compound  space group  lab value  theory  remark  result
GdVO4  I41/amd  -  r2SCAN+rVV10  in its own antiferromagnetic order  net magnetization 0.00 μ_B/atom
cubic aluminium phosphide  -  smallest direct gap = 3.62 eV  vdW-DF2  -  theoretical lowest direct bandgap 2.85 eV
wolframite-type manganese molybdate  -  -  RPBE  -  Mn spin magnetic moment ms 3.93 μ_B
body-centered cubic barium metal  -  C44 = 9.5 GPa (single crystal)  B3LYP  -  elastic tensor component C33 11.0 GPa; elastic tensor component C44 9.8 GPa; elastic tensor component C66 9.8 GPa